Relaxed structures from a DFT study of one Cs atom on free-standing monolayer 1H-TaS2 with O in place of one S of the upper face

They can include metastable forms and reference structures, such as a clean host or a free molecule. Learned potentials proposed many of the starting structures, and made any amorphous part.

A slab (CsOS31Ta16), relaxed in rev-vdW-DF2:
49
Lattice="13.3021 0 0 -6.6511 11.52 0 0 0 17" pbc="T T F"
S -6.618 11.499 5.732
S 3.37 0.001 5.985
S 9.986 0.002 5.987
S 1.726 2.87 5.959
S 5.018 2.865 6.041
S 8.344 2.864 6.032
S 11.639 2.872 5.975
S -3.307 5.733 5.992
S 3.374 5.729 5.99
S 0.027 5.754 5.996
S -1.621 8.62 5.975
S 1.679 8.622 5.987
S 5.029 8.595 5.959
S 8.334 8.602 5.973
S 0.03 11.513 5.991
S 6.681 5.739 6.052
Ta 1.595 0.909 7.441
Ta 11.771 0.894 7.444
Ta 6.671 9.68 7.437
Ta 0.046 3.797 7.512
Ta -1.66 6.709 7.55
Ta 1.73 6.694 7.548
Ta -3.289 9.568 7.521
Ta 3.376 9.565 7.517
Ta 5.041 0.923 7.578
Ta 8.319 0.933 7.579
Ta 3.337 3.838 7.577
Ta 6.69 3.806 7.613
Ta 10.009 3.841 7.577
Ta 4.986 6.718 7.578
Ta 8.379 6.71 7.578
Ta 0.022 9.599 7.551
O -6.614 11.493 8.489
S -1.597 2.784 9.078
S 1.659 2.782 9.092
S 4.991 2.851 9.146
S 0.028 5.726 9.085
S 6.68 5.77 9.135
S -1.642 8.63 9.113
S 1.702 8.633 9.098
S -5.014 8.704 9.081
S 5.074 8.698 9.092
S -3.391 11.509 9.073
S 3.445 11.51 9.07
S 8.371 2.849 9.155
S -3.285 5.744 9.155
S 3.351 5.741 9.156
S 0.03 11.489 9.158
Cs -6.593 11.474 11.268

A slab (CsOS31Ta16), relaxed in rev-vdW-DF2:
49
Lattice="13.3021 0 0 -6.6511 11.52 0 0 0 17" pbc="T T F"
Cs 11.369 1.105 5.517
S -6.647 11.518 8.105
S 3.322 0.019 8.324
S 6.654 0.006 8.315
S 1.685 2.873 8.297
S 4.984 2.881 8.347
S 8.326 2.874 8.349
S 11.62 2.883 8.348
S -0.004 5.762 8.33
S 3.338 5.75 8.299
S 9.971 5.751 8.315
S -1.657 8.639 8.302
S 1.657 8.643 8.322
S 5.005 8.627 8.294
S 8.295 8.634 8.313
S 9.966 0.014 8.356
S 6.65 5.762 8.354
Ta 1.572 0.935 9.837
Ta 6.634 9.686 9.83
Ta 5.009 0.947 9.9
Ta 11.755 0.901 9.864
Ta 8.275 0.957 9.923
Ta 0.037 3.819 9.876
Ta 6.657 3.83 9.915
Ta 3.307 3.864 9.894
Ta 9.964 3.872 9.922
Ta -1.686 6.73 9.883
Ta 1.704 6.706 9.879
Ta 4.952 6.73 9.894
Ta 8.342 6.721 9.898
Ta -3.319 9.588 9.865
Ta -0.012 9.612 9.884
Ta 3.354 9.565 9.877
O -6.627 11.499 10.835
S 3.259 0.006 11.41
S 10.031 0.007 11.41
S 1.657 2.82 11.435
S 11.657 2.83 11.417
S -0.003 5.757 11.421
S 6.647 5.781 11.446
S -1.67 8.646 11.446
S 1.662 8.644 11.43
S 5.039 8.68 11.434
S 8.273 8.697 11.415
S 4.966 2.874 11.454
S 8.326 2.874 11.477
S -3.319 5.774 11.481
S 3.324 5.759 11.475
S -0.011 11.503 11.483

A slab (CsOS31Ta16), relaxed in rev-vdW-DF2:
49
Lattice="13.3021 0 0 -6.6511 11.52 0 0 0 17" pbc="T T F"
Cs 1.948 1.044 5.513
S 6.642 11.498 8.105
S 9.97 0 8.337
S 1.681 2.865 8.326
S 4.971 2.856 8.349
S 8.313 2.861 8.337
S 11.61 2.856 8.306
S -0.008 5.742 8.337
S 3.329 5.726 8.307
S 9.962 5.729 8.304
S -1.663 8.627 8.309
S 1.644 8.626 8.306
S 5.003 8.611 8.295
S 8.292 8.617 8.303
S -0.009 11.504 8.318
S 6.647 5.741 8.362
S -3.325 11.513 8.368
Ta 11.736 0.913 9.84
Ta 6.64 9.662 9.826
Ta 1.538 0.91 9.863
Ta 5.03 0.943 9.926
Ta 8.278 0.941 9.904
Ta -0.012 3.785 9.871
Ta 3.324 3.848 9.916
Ta 6.655 3.795 9.916
Ta 9.974 3.838 9.895
Ta -1.71 6.712 9.88
Ta 1.7 6.709 9.88
Ta 4.946 6.715 9.896
Ta 8.352 6.714 9.895
Ta -3.336 9.535 9.885
Ta 3.334 9.548 9.862
Ta -0.006 9.59 9.886
O 6.645 11.47 10.834
S 1.647 2.814 11.431
S 11.641 2.807 11.426
S -0.006 5.735 11.409
S 6.646 5.761 11.436
S 1.66 8.629 11.439
S 5.027 8.672 11.427
S 8.253 8.671 11.428
S -3.393 11.505 11.408
S 3.383 11.503 11.401
S 4.966 2.862 11.476
S 8.331 2.857 11.468
S 3.316 5.748 11.479
S 9.976 5.736 11.472
S -1.664 8.624 11.451
S 0.004 11.479 11.487

A slab (CsOS31Ta16), relaxed in rev-vdW-DF2:
49
Lattice="13.3021 0 0 -6.6511 11.52 0 0 0 17" pbc="T T F"
Cs -4.656 10.402 5.533
S 13.286 0.008 8.084
S 3.327 0.036 8.346
S 6.637 0.014 8.301
S 9.959 0.028 8.31
S 1.683 2.875 8.279
S 4.977 2.883 8.34
S 8.304 2.887 8.324
S 11.6 2.882 8.292
S -0.017 5.768 8.304
S 3.331 5.751 8.284
S 9.954 5.757 8.298
S 5.002 8.629 8.277
S 8.283 8.621 8.323
S -1.677 8.653 8.284
S 1.641 8.652 8.29
S 6.645 5.764 8.355
Ta 1.54 0.948 9.834
Ta 11.724 0.929 9.816
Ta 0.006 3.808 9.832
Ta 3.34 9.582 9.837
Ta 6.616 9.703 9.823
Ta 5.022 0.967 9.913
Ta 8.277 0.966 9.886
Ta 6.653 3.821 9.912
Ta 3.308 3.864 9.884
Ta 9.963 3.858 9.883
Ta -1.701 6.733 9.859
Ta 1.693 6.72 9.851
Ta 4.943 6.732 9.884
Ta 8.338 6.713 9.908
Ta -3.329 9.584 9.876
Ta -0.015 9.618 9.862
O 6.652 11.506 10.815
S 3.247 0.018 11.397
S 10.029 0.01 11.382
S 1.639 2.838 11.415
S 11.649 2.832 11.396
S -0.01 5.753 11.385
S 6.632 5.782 11.442
S -1.668 8.646 11.428
S 1.658 8.651 11.404
S 5.018 8.69 11.413
S 8.252 8.7 11.408
S 4.954 2.888 11.46
S 8.327 2.876 11.46
S -3.315 5.759 11.463
S 3.305 5.766 11.457
S 0.002 11.503 11.467

A slab (CsOS31Ta16), relaxed in rev-vdW-DF2:
49
Lattice="13.3021 0 0 -6.6511 11.52 0 0 0 17" pbc="T T F"
S 5.917 7.709 5.387
Cs 0.48 0.632 6.178
S 4.979 9.4 6.258
Ta 6.299 8.015 7.705
S -4.806 8.634 8.048
S 6.631 0.093 8.377
S 10.023 0.106 8.403
S -1.593 2.924 8.409
S 1.69 2.95 8.449
S 8.326 2.939 8.402
S 4.948 2.966 8.41
S -3.273 5.797 8.363
S 6.695 5.764 8.384
S 0.035 5.867 8.406
S 3.363 5.904 8.399
S 1.677 8.741 8.377
S -1.631 8.753 8.378
S 3.245 0.089 8.461
S 5.332 8.98 9.687
Ta -1.646 6.834 9.94
Ta 8.441 6.821 9.922
O 0.011 0.324 9.965
Ta 8.247 1.034 9.978
Ta 5.073 1.08 9.983
Ta 11.556 1.105 10.007
Ta 6.651 3.887 9.968
Ta 9.96 3.912 9.96
Ta 0.037 3.985 9.995
Ta 3.356 3.987 9.995
Ta 1.701 6.81 9.99
Ta -3.331 9.599 9.975
Ta -0.007 9.719 9.97
Ta 3.086 9.754 9.999
Ta 1.747 1.125 10.079
Ta 5.007 6.628 10.069
S 8.208 8.807 11.313
S 3.325 0.064 11.547
S -1.623 2.959 11.544
S 8.327 2.97 11.533
S -3.308 5.841 11.503
S -0.012 5.886 11.54
S 6.721 5.876 11.545
S -1.663 8.747 11.525
S 6.636 0.088 11.573
S 10.005 0.103 11.583
S 1.688 2.993 11.588
S 4.982 2.983 11.552
S 3.315 5.88 11.613
S 1.644 8.726 11.597

A slab (CsOS31Ta16), relaxed in rev-vdW-DF2:
49
Lattice="13.3021 0 0 -6.6511 11.52 0 0 0 17" pbc="T T F"
Cs -0.049 2.256 5.532
S 6.657 11.476 8.085
S 1.706 2.837 8.309
S 8.32 2.843 8.336
S -0.004 5.718 8.29
S 3.351 5.715 8.289
S 6.651 5.725 8.322
S 9.975 5.718 8.302
S -1.658 8.59 8.28
S 1.666 8.6 8.308
S 5.01 8.577 8.272
S 8.301 8.59 8.312
S -3.325 11.507 8.289
S 0.011 11.5 8.291
S 3.323 11.511 8.29
S 4.994 2.846 8.362
S 11.609 2.84 8.354
Ta 11.727 0.829 9.838
Ta 1.582 0.867 9.822
Ta -3.305 9.572 9.842
Ta 3.378 9.573 9.831
Ta 6.619 9.648 9.813
Ta 5.005 0.884 9.886
Ta 8.309 0.914 9.886
Ta 0.041 3.808 9.871
Ta 3.311 3.845 9.906
Ta 6.685 3.828 9.912
Ta 9.947 3.843 9.915
Ta 1.693 6.643 9.857
Ta -1.671 6.68 9.862
Ta 4.981 6.684 9.879
Ta 8.327 6.654 9.885
Ta -0.018 9.585 9.852
O -6.62 11.482 10.815
S 1.656 2.77 11.415
S 4.984 2.829 11.435
S 11.667 2.782 11.389
S 0 5.727 11.417
S -1.663 8.604 11.418
S 1.678 8.612 11.379
S 5.029 8.642 11.411
S 8.281 8.661 11.382
S -3.386 11.49 11.405
S 3.377 11.489 11.407
S 8.325 2.821 11.468
S -3.309 5.749 11.468
S 3.333 5.745 11.465
S 6.646 5.753 11.46
S 0.011 11.471 11.454

A slab (CsOS31Ta16), relaxed in rev-vdW-DF2:
49
Lattice="13.3021 0 0 -6.6511 11.52 0 0 0 17" pbc="T T F"
S 6.628 8.168 5.221
Cs -0.011 0.251 6.563
Ta 6.656 7.826 7.39
S -4.687 8.69 8.202
S 4.76 8.733 8.284
S -3.286 5.792 8.505
S 3.312 5.816 8.514
S -1.594 8.762 8.542
S 3.259 0.134 8.634
S 6.664 0.126 8.569
S -1.62 2.923 8.614
S 1.644 2.935 8.608
S 4.958 2.978 8.567
S 8.356 2.974 8.572
S 6.659 5.791 8.55
S 0.011 5.862 8.575
S 1.633 8.763 8.556
S 10.056 0.131 8.659
O 0.006 0.313 10.136
Ta 6.654 3.849 10.132
Ta 3.325 3.971 10.148
Ta -1.701 6.813 10.089
Ta 1.711 6.807 10.104
Ta 4.897 6.88 10.082
Ta 8.437 6.879 10.059
Ta -3.306 9.635 10.118
Ta 0.009 9.743 10.131
Ta 5.074 1.121 10.167
Ta 8.247 1.124 10.179
Ta 0.011 3.966 10.176
Ta 9.993 3.953 10.15
Ta 3.313 9.644 10.162
Ta 1.733 1.144 10.252
Ta 11.577 1.143 10.272
S -5.099 8.852 11.433
S 5.057 8.837 11.516
S 6.665 5.954 11.555
S 3.336 0.085 11.712
S 6.653 0.101 11.742
S 9.974 0.095 11.743
S 4.978 3.028 11.73
S 8.334 3.032 11.733
S -3.347 5.89 11.681
S 0.001 5.931 11.669
S 3.362 5.891 11.695
S -1.655 8.745 11.67
S 1.647 8.74 11.691
S -1.646 3.018 11.779
S 1.671 3.013 11.77
